Calculated properties

[DFT-PBE] ZnHfO3 (R3c), +2% biaxial strain in the (11-20) plane: calculated direct gap E_g,dir = 3.239 eV